DFT results

We ran r²SCAN+rVV10 on the band of the in-plane vibration of H bonded to three Ru (2 modes per cell) at the reacting site before the step Cl* + H* → HCl (earlier: HCl dissociates at a bond to H) on bare Ru(0001) (1.0 nm² cell) (remark: such values missed their lab check in r2SCAN+rVV10) and found that its lower end of the band's harmonic frequency range is 791 cm-1 and its position of the band's highest-lying mode in the harmonic approximation is 813 cm-1. We ran r²SCAN+rVV10 on wurtzite GaN doped with 16.7% Lu on the cation sites ((0001) film at 0% biaxial strain, one quasi-random Ga40Lu8N48 cell) and found that its V/N_cation is 24.14 Å³, its c-to-a ratio is 1.602, its internal parameter u averaged over the cell is 0.3811 and its mean biaxial stress (tension positive) is 0.0 GPa. We ran DFT-r2SCAN on Cr on In's site in bixbyite In2O3 [Ia-3] (on the In site with 6 O neighbours at a mean 2.19 Å, net spin 1 μB at charge +2 and 2 μB at charge +1) (remark: this method missed its lab check) and found that its (2+/+) CTL above the VBM is 0.36 eV and its (2+/+) CTL below the CBM is 1.31 eV. When the reaction CH2C* → CH2* + C* on Si-terminated TaSi2(10-12) is calculated with RPBE//rev-vdW-DF2 (remark: not checked against measurements; the surface itself rearranges), the reaction energy at infinite separation of the adsorbed species is 0.72 eV. When the loss of one H atom from adsorbed CH3C to the Al/Ir-terminated IrAl(110) surface, leaving CH2C* and H* is calculated with harmonic transition-state theory on RPBE//rev-vdW-DF2, the log₁₀ of the forward rate constant kf (s⁻¹) at 200 °C is 1.3, the log₁₀ of the forward rate constant kf (s⁻¹) at 300 °C is 3.1, the log₁₀ of the forward rate constant kf (s⁻¹) at 400 °C is 4.4 and the common logarithm of the rate constant of the back reaction in s⁻¹ per site, at 300 °C and unit coverages is 4.2. We ran HSE06 on r²SCAN geometries on an Na atom dissolved interstitially in amorphous Ta3N5 (Fermi level at mid-gap) (remark: not checked against measurements; a learned potential made the glass) and found that its thermodynamically stable charge state is 1 e. When the gas-phase dissociative electron attachment e⁻ + TiCpF2 → TiF2⁻ + Cp is calculated with ωB97M-V//ωB97X-D3(BJ) (remark: not checked against measurements), the 0 K thermochemical limit for the reaction is 3.04 eV. We ran DFT-r2SCAN on an O-site vacancy in anatase titanium dioxide [I41/amd] (charge +2) and found that its Bader charge of one O atom 0.0 Å from the defect center is -1.11 e, its mean Bader charge per atom for 2 Ti atoms lying 1.8 Å from the defect center is 2.28 e, its mean Bader charge per atom for 4 O atoms lying 2.7 Å from the defect center is -1.17 e, its mean Bader charge per atom for 2 O atoms lying 2.9 Å from the defect center is -1.17 e, its mean Bader charge per atom for 2 Ti atoms lying 3.4 Å from the defect center is 2.27 e and its mean Bader charge per atom for 4 O atoms lying 3.7 Å from the defect center is -1.18 e. We ran ωB97M-V//r²SCAN+rVV10 on SiH(NMe2)3 adsorbed on hydroxylated bixbyite Y2O3(111), with 3.1 bridging OH per nm² (coverage 0.52 per nm², intact) (remark: not checked against measurements) and found that its Ead (negative values indicate attraction to the surface) is -1.36 eV. When ZrO2 (T phase, P42/nmc symmetry) (clamped to the polar phase's (011) plane at +3% biaxial strain, in its own lowest orientation) is calculated with HSE06 on r²SCAN+rVV10 geometries (remark: not checked against measurements; the tetragonal cell is distorted, and is tetragonal only on average), the calculated VBM–CBM gap is 5.45 eV. We ran DFT (LDA) on wurtzite Ga0.75Sc0.25N doped with 16.7% Al on the cation sites (stress-free, one quasi-random Ga28Sc12Al8N48 cell) and found that its a is 3.230 Å and its unit-cell edge c is 5.106 Å. When the reaction O-H* + SiH2Cl2 → O-SiH2Cl* + HCl (first ligand exchange) on dimerized silicon (100)-(2×1) whose dimers each carry one hydrogen atom and one OH group, the latter always on the same side of the row (1.18 nm² cell) is calculated with r²SCAN+rVV10, the TS bond length of the new H-Cl bond is 2.11 Å, the TS bond length of the new Si-O bond is 1.77 Å, the saddle-point distance R(O···H) of the bond broken in the reaction is 0.99 Å and the saddle-point distance R(Si···Cl) of the bond broken in the reaction is 2.31 Å.